Calculated properties

Q: What does r²SCAN-D4//ωB97X-D3(BJ) give for the gas-phase abstraction SiH(N(CH3)2)3 + NH2 → Si(N(CH3)2)3 + NH3 (remark: the same calculation in ωB97M-V missed its lab check on activation energies)?
A: The ΔH‡(298 K) relative to separated reactants on the doublet surface is -7.3 kJ/mol.

Q: What does PW6B95-D3(BJ)//ωB97X-D3(BJ) give for the gas-phase reaction between SiBr4 and SiHCl yielding the insertion product SiHBrClSiBr3 (remark: the same calculation in ωB97M-V missed its lab check on activation energies)?
A: The Δ‡H at 298 K (singlet PES, referenced to separated reactants) is -7.7 kJ/mol.

Q: What does CCSD(T)//ωB97X-D3(BJ) give for Pt(CH3)2(CO) + SiH2Cl2 → Pt(SiH2Cl)(CH3)2Cl(CO) (gas phase, oxidative addition) (remark: the same calculation in ωB97M-V missed its lab check on activation energies; its basis overbinds saddles with such heavy atoms, so the barrier is probably too low)?
A: The Δ‡H at 298 K (singlet PES, referenced to separated reactants) is -21.3 kJ/mol.

Q: What does CCSD(T)//ωB97X-D3(BJ) give for the gas-phase conversion of TiBr3F to TiBr2F2 via protonolysis by HF with release of HBr (remark: the same calculation in ωB97M-V missed its lab check on activation energies; its basis overbinds saddles with such heavy atoms, so the barrier is probably too low)?
A: The Δ‡H at 298 K (singlet PES, referenced to separated reactants) is 37.0 kJ/mol.